1. amorphous germanium-antimony-selenium (9 at.% Ge, 15 at.% Sb and 76 at.% Se): a learned potential mass density (ρ) 4.523 g/cc, total atom concentration 32.112 atoms/nm³
2. amorphous Si oxynitride with 29% N: r2SCAN+rVV10 (remark: a learned potential made the glass; the cells have voids) mass density (ρ) 2.42 g/cc
3. a-Ta$_{20.9}$Si$_{9}$O$_{70.1}$: r2SCAN+rVV10 (remark: a learned potential made the glass) mass density (ρ) 6.04 g/cc
4. amorphous Al85La15 oxide: r2SCAN+rVV10 (remark: a learned potential made the glass) mass density (ρ) 3.779 g/cc, modulus of elasticity 126.972 GPa, average cation CN 4.842, bond length averaged over all bonds 1.954 Å, formation energy E$_{f}$ -3.316 eV per atom
5. amorphous germanium-arsenic-tellurium-sulfur (20 at.% Ge, 30 at.% As, 39 at.% Te and 11 at.% S): r2SCAN+rVV10 (remark: a learned potential made the glass) mass density (ρ) 4.846 g/cc, modulus of elasticity 20.112 GPa, average CN 2.710, bond length averaged over all bonds 2.541 Å, formation energy E$_{f}$ 0.033 eV per atom
6. a-Si$_{21.4}$B$_{10.5}$Zr$_{3.2}$O$_{64.9}$: r2SCAN+rVV10 (remark: a learned potential made the glass) mass density (ρ) 2.35 g/cc
7. a-La$_{23.1}$Al$_{8.1}$Hf$_{7.3}$O$_{61.5}$: r2SCAN+rVV10 (remark: a learned potential made the glass) mass density (ρ) 6.325 g/cc, modulus of elasticity 93.116 GPa, average cation CN 6.150, bond length averaged over all bonds 2.314 Å, formation energy E$_{f}$ -3.634 eV per atom
8. amorphous Sn58Zn42 oxide: r2SCAN+rVV10 (remark: a learned potential made the glass) mass density (ρ) 6.371 g/cc, modulus of elasticity 120.788 GPa, average cation CN 5.240, bond length averaged over all bonds 2.041 Å, formation energy E$_{f}$ -1.704 eV per atom
9. manganese-boron metallic glass (71 at.% Mn and 29 at.% B): r²SCAN (remark: a learned potential made the glass) mass density (ρ) 6.233 g/cc, average CN 11.93, bond length averaged over all bonds 2.497 Å, formation energy E$_{f}$ 0.025 eV per atom
10. amorphous Sb40Se60: r2SCAN+rVV10 (remark: a learned potential made the glass) mass density (ρ) 5.209 g/cc, modulus of elasticity 18.212 GPa, average CN 2.543, bond length averaged over all bonds 2.641 Å, formation energy E$_{f}$ -0.195 eV per atom
11. a-In$_{31.7}$Zn$_{4.4}$Zr$_{4}$O$_{59.9}$: r2SCAN+rVV10 (remark: a learned potential made the glass) mass density (ρ) 6.57 g/cc
12. amorphous germanium-arsenic-tellurium (15 at.% Ge, 22 at.% As and 63 at.% Te): r2SCAN+rVV10 (remark: a learned potential made the glass) mass density (ρ) 5.38 g/cc